the gas-phase ion-pair formation e⁻ + SnH3(NEt2) → SnH2(NEt2)⁺ + H⁻ + e⁻ was studied in CCSD(T)//ωB97X-D3(BJ) (remark: not checked against measurements), where its thermodynamic energy threshold E_thr at 0 K equals 8.74 eV.
the gas-phase ion-pair formation e⁻ + MoCl5(py) → MoCl4(py)⁺ + Cl⁻ + e⁻ (py: pyridine) was studied in r2SCAN-D4//ωB97X-D3(BJ) (remark: not checked against measurements), where its thermodynamic energy threshold E_thr at 0 K equals 6.31 eV.
the gas-phase dissociative electron attachment e⁻ + YCp2(SH) → YCp2⁻ + SH was studied in PBE0-D3(BJ)//ωB97X-D3(BJ) (remark: not checked against measurements), where its thermodynamic energy threshold E_thr at 0 K equals 3.83 eV.
Within r2SCAN-D4//ωB97X-D3(BJ), the gas-phase dissociative electron attachment e⁻ + GaMe3(py) → GaMe2(py) + CH3⁻ (py: pyridine) (remark: not checked against measurements) is found to have a thermodynamic energy threshold E_thr at 0 K of 2.86 eV.